r2SCAN+rVV10 predicts that C11H17Br2InN4OS [No. 2] has an electron occupation of the 5p subshell per indium atom of 1.0, an In 5p-band center vs. VBM (occupied states) of -3.64 eV, an electron occupation of the 2p subshell per carbon atom of 2.8, a C 2p-band center vs. VBM (occupied states) of -5.62 eV, an electron occupation of the 2p subshell per oxygen atom of 4.5 and an O 2p-band center vs. VBM (occupied states) of -5.00 eV. r2SCAN gives LaZn [Pnma] an electron occupation of the 5d subshell per lanthanum atom of 2.7, an occupied La 5d band center relative to the Fermi level of -1.33 eV, an electron occupation of the 4f subshell per lanthanum atom of 0.1, an occupied La 4f band center relative to the Fermi level of -0.90 eV, an electron occupation of the 3d subshell per zinc atom of 9.9 and an occupied Zn 3d band center relative to the Fermi level of -7.19 eV. r2SCAN+U predicts that Rb3NiF7 [No. 127] has an electron occupation of the 4p subshell per rubidium atom of 6.0, a Rb 4p-band center vs. VBM (occupied states) of -7.82 eV, an electron occupation of the 3d subshell per nickel atom of 7.7, a Ni 3d-band center vs. VBM (occupied states) of -4.89 eV, an electron occupation of the 2p subshell per fluorine atom of 5.6 and a F 2p-band center vs. VBM (occupied states) of -2.68 eV. r2SCAN predicts that Ca2Pd4Ge3Si [No. 115] has an electron occupation of the 4d subshell per palladium atom of 9.3, an occupied Pd 4d band center relative to the Fermi level of -3.82 eV, an electron occupation of the 4s subshell per germanium atom of 1.5, an occupied Ge 4s band center relative to the Fermi level of -8.92 eV, an electron occupation of the 4p subshell per germanium atom of 3.1 and an occupied Ge 4p band center relative to the Fermi level of -3.26 eV. r2SCAN+U predicts that BaCoPuO5 [No. 15] has an electron occupation of the 5f subshell per plutonium atom of 4.7, a Pu 5f-band center vs. VBM (occupied states) of -2.07 eV, an electron occupation of the 2p subshell per oxygen atom of 4.8 and an O 2p-band center vs. VBM (occupied states) of -2.75 eV. r2SCAN gives simple hexagonal elemental tin an electron occupation of the 5s subshell per tin atom of 1.6, an occupied Sn 5s band center relative to the Fermi level of -6.90 eV, an electron occupation of the 5p subshell per tin atom of 2.4 and an occupied Sn 5p band center relative to the Fermi level of -3.24 eV. r2SCAN gives LaRu2Al10 [No. 63] an electron occupation of the 5d subshell per lanthanum atom of 2.5, an occupied La 5d band center relative to the Fermi level of -2.68 eV, an electron occupation of the 4f subshell per lanthanum atom of 0.2, an occupied La 4f band center relative to the Fermi level of -1.63 eV, an electron occupation of the 4d subshell per ruthenium atom of 7.7 and an occupied Ru 4d band center relative to the Fermi level of -2.63 eV. r2SCAN gives Ba6PoO8 [No. 225] an electron occupation of the 5p subshell per barium atom of 5.8, a Ba 5p-band center vs. VBM (occupied states) of -11.65 eV, an electron occupation of the 6p subshell per polonium atom of 1.8, a Po 6p-band center vs. VBM (occupied states) of -4.13 eV, an electron occupation of the 2p subshell per oxygen atom of 5.3 and an O 2p-band center vs. VBM (occupied states) of -1.76 eV. r2SCAN gives Co3Ni2Pt4 [C2/m] an electron occupation of the 3d subshell per cobalt atom of 7.6, an occupied Co 3d band center relative to the Fermi level of -2.83 eV, an electron occupation of the 3d subshell per nickel atom of 8.8, an occupied Ni 3d band center relative to the Fermi level of -2.12 eV, an electron occupation of the 5d subshell per platinum atom of 9.0 and an occupied Pt 5d band center relative to the Fermi level of -3.86 eV. r2SCAN predicts that TiMnCo2 [No. 123] has an electron occupation of the 3d subshell per titanium atom of 2.9, an occupied Ti 3d band center relative to the Fermi level of -2.58 eV, an electron occupation of the 3d subshell per manganese atom of 5.7, an occupied Mn 3d band center relative to the Fermi level of -2.55 eV, an electron occupation of the 3d subshell per cobalt atom of 7.8 and an occupied Co 3d band center relative to the Fermi level of -2.34 eV. r2SCAN gives Cu3Al2Se6 [I-42d] an electron occupation of the 3d subshell per copper atom of 9.6, an occupied Cu 3d band center relative to the Fermi level of -2.33 eV, an electron occupation of the 3p subshell per aluminum atom of 1.7, an electron occupation of the 4p subshell per selenium atom of 4.6 and an occupied Se 4p band center relative to the Fermi level of -2.96 eV. r2SCAN gives La3Pt2AgIn3 [P-62m] an electron occupation of the 5d subshell per lanthanum atom of 2.1, an occupied La 5d band center relative to the Fermi level of -2.41 eV, an electron occupation of the 4f subshell per lanthanum atom of 0.2, an occupied La 4f band center relative to the Fermi level of -1.79 eV, an electron occupation of the 5d subshell per platinum atom of 8.9 and an occupied Pt 5d band center relative to the Fermi level of -3.19 eV. r2SCAN predicts that Pd3Cd2In2 [No. 166] has an electron occupation of the 5p subshell per indium atom of 2.3 and an occupied In 5p band center relative to the Fermi level of -3.36 eV. r2SCAN predicts that LaCu3Zn2 [No. 63] has an electron occupation of the 5d subshell per lanthanum atom of 2.6, an occupied La 5d band center relative to the Fermi level of -2.30 eV, an electron occupation of the 4f subshell per lanthanum atom of 0.2, an occupied La 4f band center relative to the Fermi level of -1.81 eV, an electron occupation of the 3d subshell per copper atom of 9.8 and an occupied Cu 3d band center relative to the Fermi level of -3.20 eV. r2SCAN predicts that Cu3Ag [C2/m] has an electron occupation of the 3d subshell per copper atom of 9.8, an occupied Cu 3d band center relative to the Fermi level of -2.84 eV, an electron occupation of the 4d subshell per silver atom of 9.8 and an occupied Ag 4d band center relative to the Fermi level of -5.13 eV. r2SCAN gives TaPt6Cu5 [No. 65] an electron occupation of the 5d subshell per tantalum atom of 3.8, an occupied Ta 5d band center relative to the Fermi level of -4.18 eV, an electron occupation of the 5d subshell per platinum atom of 9.1, an occupied Pt 5d band center relative to the Fermi level of -3.59 eV, an electron occupation of the 3d subshell per copper atom of 9.7 and an occupied Cu 3d band center relative to the Fermi level of -2.58 eV. r2SCAN predicts that Hf3RhAu2Al3 [No. 189] has an electron occupation of the 3p subshell per aluminum atom of 2.5 and an occupied Al 3p band center relative to the Fermi level of -3.29 eV. r2SCAN gives BaRh2InGa [No. 129] an electron occupation of the 5p subshell per barium atom of 5.9, an occupied Ba 5p band center relative to the Fermi level of -13.14 eV, an electron occupation of the 4d subshell per rhodium atom of 8.6, an occupied Rh 4d band center relative to the Fermi level of -1.97 eV, an electron occupation of the 5s subshell per indium atom of 1.2 and an occupied In 5s band center relative to the Fermi level of -5.78 eV. r2SCAN gives MnNi2ZnN [P4/mmm] an electron occupation of the 3d subshell per manganese atom of 5.6, an occupied Mn 3d band center relative to the Fermi level of -3.07 eV, an electron occupation of the 3d subshell per nickel atom of 8.8, an occupied Ni 3d band center relative to the Fermi level of -1.95 eV, an electron occupation of the 3d subshell per zinc atom of 10 and an occupied Zn 3d band center relative to the Fermi level of -7.52 eV. r2SCAN predicts that La2Sc2CSb2 [I4/mmm] has an electron occupation of the 5d subshell per lanthanum atom of 2.2, an electron occupation of the 4f subshell per lanthanum atom of 0.2, an occupied La 4f band center relative to the Fermi level of -1.95 eV, an electron occupation of the 3d subshell per scandium atom of 1.7, an electron occupation of the 2p subshell per carbon atom of 3.4 and an occupied C 2p band center relative to the Fermi level of -2.47 eV. r2SCAN predicts that NbRu4Ga3 [No. 47] has an electron occupation of the 4p subshell per gallium atom of 2.1 and an occupied Ga 4p band center relative to the Fermi level of -3.86 eV. r2SCAN+rVV10 gives YInTeS [No. 160] an electron occupation of the 4d subshell per yttrium atom of 1.8, an electron occupation of the 5s subshell per indium atom of 1.8, an In 5s-band center vs. VBM (occupied states) of -3.98 eV, an electron occupation of the 5p subshell per indium atom of 1.1, an electron occupation of the 5s subshell per tellurium atom of 1.7 and a Te 5s-band center vs. VBM (occupied states) of -11.47 eV. r2SCAN+rVV10 predicts that Tl2LaAcS4 [No. 10] has an electron occupation of the 6d subshell per actinium atom of 1.8, an electron occupation of the 5f subshell per actinium atom of 0.5, an Ac 5f-band center vs. VBM (occupied states) of -3.04 eV, an electron occupation of the 3p subshell per sulfur atom of 4.7 and a S 3p-band center vs. VBM (occupied states) of -1.96 eV. r2SCAN+rVV10 gives AgInSiSe4 [No. 82] an electron occupation of the 4d subshell per silver atom of 9.8, an Ag 4d-band center vs. VBM (occupied states) of -2.86 eV, an electron occupation of the 5s subshell per indium atom of 1.0, an In 5s-band center vs. VBM (occupied states) of -5.98 eV, an electron occupation of the 5p subshell per indium atom of 1.6 and an electron occupation of the 3p subshell per silicon atom of 2.3. r2SCAN+rVV10 gives CaCeI6 [No. 15] an electron occupation of the 5d subshell per cerium atom of 2.1, an electron occupation of the 4f subshell per cerium atom of 1.1, a Ce 4f-band center vs. VBM (occupied states) of -0.63 eV, an electron occupation of the 5p subshell per iodine atom of 5.3 and an I 5p-band center vs. VBM (occupied states) of -1.21 eV. r2SCAN gives SrInAlF6 [No. 149] an electron occupation of the 2p subshell per fluorine atom of 5.7 and a F 2p-band center vs. VBM (occupied states) of -3.69 eV. r2SCAN predicts that KLiSe [No. 129] has an electron occupation of the 3p subshell per potassium atom of 6.0, a K 3p-band center vs. VBM (occupied states) of -13.46 eV, an electron occupation of the 4p subshell per selenium atom of 5.4 and a Se 4p-band center vs. VBM (occupied states) of -0.98 eV. r2SCAN+rVV10 gives KPd2Bi2 [No. 12] an electron occupation of the 6p subshell per bismuth atom of 3.4 and an occupied Bi 6p band center relative to the Fermi level of -2.95 eV. r2SCAN predicts that HfZn3 [P63/mmc] has an electron occupation of the 5d subshell per hafnium atom of 4.1, an occupied Hf 5d band center relative to the Fermi level of -2.19 eV, an electron occupation of the 3d subshell per zinc atom of 9.9 and an occupied Zn 3d band center relative to the Fermi level of -7.59 eV. r2SCAN gives CaCu2GaGe [No. 44] an electron occupation of the 4s subshell per germanium atom of 1.5, an occupied Ge 4s band center relative to the Fermi level of -8.70 eV, an electron occupation of the 4p subshell per germanium atom of 3.5 and an occupied Ge 4p band center relative to the Fermi level of -2.96 eV. r2SCAN gives BaSr2Ca6 [No. 136] an electron occupation of the 5p subshell per barium atom of 6.0 and an occupied Ba 5p band center relative to the Fermi level of -14.46 eV. r2SCAN gives LaPdSn5 [No. 123] an electron occupation of the 5s subshell per tin atom of 1.5, an occupied Sn 5s band center relative to the Fermi level of -7.23 eV, an electron occupation of the 5p subshell per tin atom of 2.4 and an occupied Sn 5p band center relative to the Fermi level of -3.20 eV.